DFT results

formula & system & method & minimum bond length from adsorbed-species oxygen to surface rhodium [angstrom] & max. C-H bond length (adsorbate) [angstrom] & internal C-C bond length of the adsorbate [angstrom] & internal C-O bond length of the adsorbate [angstrom] \\
\hline
CH3CH2O adsorbed on Rh(111) precovered with 3.0 CH2CHCH2 per nm² & 1.01 nm² cell & rev-vdW-DF2 & 2.12 & 1.12 & 1.51 & 1.43 \\